- Hf2ZrCN2 (#107): PET-OMat-S (machine-learned potential) (remark: without LO-TO splitting) highest Γ-point phonon frequency 568 cm⁻¹
- YSc4N5 (#87): DFT-PBEsol (remark: without LO-TO splitting) highest Γ-point phonon frequency 568 cm⁻¹
- AuInSn (#166): SevenNet-l3i5 (machine-learned potential) (remark: without LO-TO splitting) highest Γ-point phonon frequency 100 cm⁻¹
- Cd2AsI (#156): PBE+D3(BJ) (remark: without LO-TO splitting) highest Γ-point phonon frequency 207 cm⁻¹
- AlTaTe4 (#10): PBE+D3(BJ) (remark: without LO-TO splitting) highest Γ-point phonon frequency 280 cm⁻¹
- Zn2SeTe (#156): DFT (LDA) (remark: without LO-TO splitting) highest Γ-point phonon frequency 221 cm⁻¹
- HfTiSi4 (#38): MACE-MPA-0 (machine-learned potential) (remark: without LO-TO splitting) highest Γ-point phonon frequency 408 cm⁻¹
- AgCuSn (#139): DFT-PBE (remark: without LO-TO splitting) highest Γ-point phonon frequency 166 cm⁻¹